First-principles data

DFT (r2SCAN) run on Si dangling bond (backed by three O) with added OH near the interface of nitrided SiO2 on Si(001), distance from interface 1 into the amorphous SiO2: 5.9 Å (remark: one site in one model; shallow levels aren't counted; a lower structure may be missing) finished: single stable charge state over the full range of E_F in the Si gap = 0.00 e